Simulation summary

Calculations on an ordered monolayer of the carboxylic acid C11H5F17O2 (R-COOH → RCOO* + ½ H2, R = 1H,1H,2H,2H-perfluorodecyl) on bare (111)-oriented iridium surface (molecular coverage 3.14 nm⁻², 2 per periodic cell) with r²SCAN+rVV10 on rev-vdW-DF2 geometries (remark: not checked against measurements) yield a work function Φ of the uncoated substrate of 5.64 eV.
Calculations on CH3CHOH adsorbed on Mo(110) precovered with 1.7 C6H6 per nm² (1.75 nm² cell) with optB88-vdW//rev-vdW-DF2 (remark: the same calculation in rev-vdW-DF2 missed its lab check on clean surfaces; the clean surface's cell may differ in width) yield a shift in adsorption energy vs. the clean surface (positive if weaker) of 0.28 eV.
Calculations on magnesium aluminate (No. 227) (spinel structure, sheared along [1-10] on (111), with the other stress components free to relax) with RPBE yield a τ<sub>true</sub>(γ = 1.4%) of 0.95 GPa, a τ<sub>true</sub>(γ = 3.5%) of 2.36 GPa, a τ<sub>true</sub>(γ = 7%) of 4.59 GPa, a τ<sub>true</sub>(γ = 10.5%) of 6.58 GPa, a τ<sub>true</sub>(γ = 14%) of 8.25 GPa and a τ<sub>true</sub>(γ = 17.5%) of 9.57 GPa.
Calculations on the etch step *Hf + *OH + HCl(g) → *Hf-Cl + H2O(g) (HCl turning OH into H2O) on amorphous HfO2 with 6.7 OH per nm² (1.19 nm² cell) with RPBE//r²SCAN+rVV10 (remark: not checked against measurements; a better way to the gas may need less; one patch of a glass that a learned potential made) yield a desorption energy of the volatile product of 0.32 eV.
Calculations on those unreacted O-H bonds that were held in place (4 per cell) around the step Mo(CO)6 → Mo(CO)5* + CO on hydroxylated α-cristobalite SiO<sub>2</sub>(101) (single silanols, 4.9 OH/nm²) (cell covering 1.6 square nanometres) with finite-field PBEsol (remark: not checked against measurements; the product may have lower forms; each bond is taken as a local mode) yield a total IR intensity of their stretching modes after the reaction step (electric field normal to the surface) of 27 km/mol.
Calculations on the dissociation Al(C<sub>2</sub>H<sub>5</sub>)<sub>2</sub>(acac)* → Al(C<sub>2</sub>H<sub>5</sub>)<sub>2</sub>* + acac* on the Al/Ru-terminated RuAl(110) surface (acac: acetylacetonate) with RPBE//rev-vdW-DF2 (remark: this method puts whole depositions too far uphill) yield a ΔE<sub>rxn</sub> (species adsorbed separately) of 0.30 eV.
Calculations on gallium antimonide (No. 216) (shear plane (111), shear direction [11-2], isotropic tension held at 2 GPa, remaining stresses relaxed, with the hydrostatically expanded crystal as the stress and strain reference) with r2SCAN meta-GGA yield an interatomic distance of the most elongated Ga-Sb neighbor pair at 0% applied shear strain of 2.694 angstrom, an interatomic distance of the most elongated Ga-Sb neighbor pair at 1.4% applied shear strain of 2.694 angstrom, an interatomic distance of the most elongated Ga-Sb neighbor pair at 3.5% applied shear strain of 2.696 angstrom, an interatomic distance of the most elongated Ga-Sb neighbor pair at 7% applied shear strain of 2.700 angstrom, an interatomic distance of the most elongated Ga-Sb neighbor pair at 10.5% applied shear strain of 2.707 angstrom and an interatomic distance of the most elongated Ga-Sb neighbor pair at 14% applied shear strain of 2.716 angstrom.
Calculations on a defect pair of a Si-on-C antisite and substitutional Mg on the Si site in 4H-silicon carbide (No. 186) (4H polytype, charge +3, spin 1/2, on the quasi-cubic site of C and the quasi-cubic site of Si, about Cs symmetry, nucleus: C with 4 Si at 1.91 to 1.93 Å and 1 Mg at 2.52 Å, 1.91 Å from the atom with the most spin, mean of 2 alike) with r²SCAN on HSE06 geometries (remark: in a test radical the isotropic part was over 25% off the all-electron value) yield a ¹³C Fermi contact term a of 21.0 MHz and an anisotropic ¹³C HFC A<sub>aniso</sub> (A∥ = A<sub>iso</sub> + 2A_aniso) of 3.45 MHz.
Calculations on the reaction Sn-O + HBr → Sn-Br + H-O of one molecule with one Sn-O bond in amorphous SnO2 (at one 2.05 Å bond picked as typical, with the attacked Sn bonded to 6 O, and the leaving O to 3 Sn at angles of 102° and 130° to the bond, in the product) with r²SCAN+rVV10 (remark: a learned potential made the glass; other bonds change too) yield a net Bader charge of the tin atom under attack of 2.48 e, a partial charge (Bader) on the leaving O of -1.33 e, a q<sub>Bader</sub>(Br of the molecule) of -0.54 e and a Bader charge on the transferred H atom of 0.65 e.
With HSE06 on r²SCAN geometries, we obtain for a Zn atom (with a share of the trapped electrons; neighbours O at 1.94, 2.01 and 2.22 Å; nearest metal Zn at 2.32 Å; 2.02 Å from the defect) at an O vacancy holding one H (charge -1; as H on metal; the missing O was bonded to 5 Zn; nearest metals Zn at 2.0 Å, Zn at 2.0 Å, Zn at 2.2 Å, Zn at 2.4 Å and Zn at 2.5 Å) in amorphous Ga-Zn oxide (Ga:Zn = 1:5) (remark: such values missed their lab check; a learned potential made the glass; it may ionize in a larger cell; metals trap two of the electrons, and in HSE06 such forms are almost never as stable as charge +1) a ⁶⁷Zn quadrupolar coupling constant C_Q of 25.3 MHz and a quadrupolar asymmetry of 0.70.
With RPBE, we obtain for Rh(111)-supported Sb2 cluster (without surface reaction) (remark: the same calculation in r2SCAN+rVV10 missed its lab check) an E(heaped or upright) − E(flat-lying) of 3.25 eV.
Calculations on a C atom (in a molecule with no bond to the surface; bonded to 3 H and C; one of 6 alike) of intact adsorbed 2,2,6,6-tetramethyl-3,5-heptanedione (enol) on surface-hydroxylated (0001) α-Al<sub>2</sub>O<sub>3</sub> (areal density of bridging OH = 15.3 nm⁻²) (0.73 nm⁻² coverage) with HSE06 ΔSCF on r²SCAN+rVV10 geometries (remark: not checked against measurements) yield a core-level C 1s binding-energy shift (relative to C bonded to 3 H and C in gaseous Hthd, a mean over 6 such atoms) of -0.65 eV.
Calculations on aqueous-phase [Ag(C<sub>2</sub>H<sub>3</sub>O<sub>2</sub>)<sub>2</sub>(H<sub>2</sub>O)]− (T-shaped, singlet, ligand bound by 2 carboxyl O; ligand, in any protonation state: acetate) with ωB97M-V/SMD//B3LYP-D4 with 12 explicit outer waters yield a total outer-water charge (IAO) of -0.37 e.
With HSE06 on r²SCAN+rVV10 geometries, we obtain for Ti-substituted HfO<sub>2</sub> with the tetragonal P42/nmc structure and an Ti cation fraction of 12.5% (0% biaxial strain relative to the polar phase's (001) plane, lowest-energy orientation for this phase, one Hf<sub>28</sub>Ti<sub>4</sub>O<sub>64</sub> SQS cell) (remark: the same calculation in r2SCAN+rVV10 missed its lab check; the tetragonal cell is distorted, and is tetragonal only on average) a relative energy with respect to the ferroelectric Pca2_1 film of 26.0 meV per formula unit.
Calculations on V_Ga near the interface of SiO<sub>2</sub> on the polar faces of GaN (d = 5.9 Å from interface 1 into GaN, (0001) Ga-face of GaN abutting SiO<sub>2</sub>, NN: 4 N) with TASK (remark: one site in one model; not converged with the cell's size; an unsure charge correction; the same calculation in HSE06 missed its lab check) yield a Hubbard U of the defect level, U_eff, with q = -1 as the middle charge state of 0.53 eV and a Hubbard U of the defect level, U_eff, with q = -2 as the middle charge state of 0.46 eV.
Calculations on a Si atom (bonded to 3 Cl and Si) of intact adsorbed Si2Cl6 on clean Si<sub>0.5</sub>Ge<sub>0.5</sub>(100)-p(2×2) with buckled dimers (0.82 nm⁻² coverage) with PBEsol ΔSCF on r²SCAN+rVV10 geometries (remark: not checked against measurements; one random arrangement of the alloy; at best metastable, as a reacted form is lower) yield a Si 2p3/2 XPS chemical shift referenced to the Si atom bonded to Si and 3 Cl in the free Si<sub>2</sub>Cl<sub>6</sub> molecule of -2.36 eV.
With r2SCAN meta-GGA, we obtain for an O atom (bonded to 1 In, 1 Ga and 1 Zn; 2.53 Å from the defect) at an O vacancy holding one H (charge -1; as H on metal; the missing O was bonded to 1 In and 2 Ga; nearest metals Ga at 1.7 Å, Ga at 1.8 Å, In at 2.4 Å, Zn at 2.8 Å and Zn at 3.2 Å) in amorphous InGaZnO4 (remark: such values missed their lab check; a learned potential made the glass; metals trap two of the electrons, and in HSE06 such forms are almost never as stable as charge +1) an electric quadrupole coupling constant C_Q of the O-17 nucleus of 5.07 MHz and a quadrupolar asymmetry of 0.52.
Calculations on Co on Ge's site in diamond-cubic Ge (Fd-3m) (at the measured lattice, charge -1, spin 1, about C3v symmetry, nucleus: Ge with 4 Ge at 2.44 to 2.45 Å, 6.18 Å from the atom with the most spin, mean of 6 alike) with DD-PBE0 on HSE06 geometries (remark: a mean over unlike nuclei or directions; sensitive to the k-mesh; the isotropic part lacks core polarization) yield an isotropic component of the germanium-73 hyperfine tensor of -5.79 MHz and a ⁷³Ge anisotropic hf coupling A<sub>aniso</sub> (A∥ = A<sub>iso</sub> + 2A_aniso) of -0.34 MHz.
With HSE06 on r²SCAN geometries, we obtain for an O atom (of a hydroxyl; neighbours Zn at 1.98 Å (which has 4 O), Zn at 2.05 Å (4 O), Zn at 2.08 Å (4 O); H at 0.997 Å; 1.0 Å from the defect) at interstitial H (charge +1; as a hydroxyl; nearest metals Zn at 2.4 Å, Zn at 2.4 Å, Zn at 2.5 Å, Ga at 2.6 Å and Zn at 2.6 Å) in non-crystalline In–Ga–Zn oxide with [In]:[Ga]:[Zn] = 1:3:6 (remark: such values missed their lab check; a learned potential made the glass) an electric quadrupole coupling constant C_Q of the O-17 nucleus of -3.88 MHz and a quadrupolar asymmetry of 0.43.
With B3LYP-D4/C-PCM with 12 explicit outer waters, we obtain for aqueous [Mn(C2H5O7P2)(H2O)4]⁻ (octahedral, sextet, ligand bound by 2 phosphoryl O, protonated at alcohol O and phosphoryl O; ligand, in any protonation state: 1-hydroxyethane-1,1-diphosphonate) a Mn–O(ligand phosphoryl) bond distance (mean) of 2.177 angstrom, a mean Mn–O(aqua) distance of 2.249 angstrom, a hydrogen-bond number N<sub>HB</sub> (donor: solute, acceptor: outer waters) of 6 and a number of solute–outer water hydrogen bonds with the solute as acceptor of 11.
Calculations on a vacuum-separated Hf<sub>0.5</sub>Zr<sub>0.5</sub>O<sub>2</sub> (100) slab containing 6 cation planes and constructed from the non-centrosymmetric orthorhombic structure (space group Pca2_1) (P ∥ c, Hf/Zr ordered in alternate planes, both faces terminated by 1 × (2 N for 3 O) per 26 Å² cell) with HSE06 on r²SCAN+rVV10 geometries (remark: not checked against measurements) yield a vacuum level difference between the polar faces (positive minus negative) of -0.15 eV.
With HSE06 hybrid DFT, we obtain for V_Ga near the interface of SiO<sub>2</sub> on the polar faces of Al<sub>0.25</sub>Ga<sub>0.75</sub>N (3.9 Å into the Al<sub>0.25</sub>Ga<sub>0.75</sub>N from interface 2 (N-face (000-1) Al<sub>0.25</sub>Ga<sub>0.75</sub>N against SiO<sub>2</sub>), site bonded to 4 N) (remark: one site in one model) a net magnetic moment (spin only) in charge state -2 of 1 μB, a shortest N–N internuclear distance across the vacancy with defect charge q = -2 of 3.52 angstrom and a Hirshfeld spin moment of the N atom carrying the most spin, charge state -2 of 0.76 μB.
With r²SCAN ΔSCF, we obtain for a defect pair of substitutional Sc on the Zr site and substitutional Hf on the Zr site in monoclinic zirconia (charge -1, atom: Sc with 7 O at 2.07 to 2.33 Å, part of the defect) (remark: such values missed their lab check, which had only other elements) a Sc 2p binding energy minus that of scandium substituting for zirconium in charge state -1 of 0.01 eV, an initial-state Sc 2p binding-energy shift with respect to the Sc_Zr defect with charge -1 of 0.01 eV and a final-state contribution to the Sc 2p core-level shift relative to Sc on the Zr site in charge state -1 of 0.00 eV.
With r²SCAN on HSE06 geometries, we obtain for Ti on Al's site next to Zn on Al's site in wurtzite AlN (P63mc) (charge +1, spin 1/2, about Cs symmetry, nucleus: Al with 4 N at 1.87 to 1.90 Å, 1.9 Å from the atom with the most spin, mean of 2 alike) an e²qQ/h of ²⁷Al of 4.36 MHz and a net spin within the atom's Voronoi cell of -0.003 electrons.